Simulation summary

* H-terminated Ge(111), reaction SnH4(g) + H* → SnH3* + H2(g) (exchange with a surface group; the two bonds swap partners) at a surface Ge atom, 1.25 nm² cell: RPBE//r2SCAN+rVV10 (remark: not checked against measurements) energy of adsorption before reaction, with negative values for bound states 0.11 eV, ΔE_rxn from the separated reactants to the separated products, at the most favourable site found -0.40 eV